DFT results

*AlBr3 → *AlBr2 + *Br over Mo(321)
functional: r2SCAN+rVV10//rev-vdW-DF2
remark: the same calculation in rev-vdW-DF2 missed its lab check; no saddle, as the path falls straight to the products; a reactant or product has no intact minimum; further bonds break past the saddle
maximum energy along the proposed reaction path, relative to the gas-phase reactant: -3.73 eV

the reaction O2* → 2 O* on Ru(0001) precovered with 1.9 acac per nm², 1.59 nm² cell, acac: acetylacetonate
functional: rev-vdW-DF2
remark: this method missed its lab check on clean surfaces' barriers; any barrier to entering the layer is left out; no saddle, as the path falls straight to the products
maximum energy along the proposed reaction path, relative to the gas-phase reactant: -2.28 eV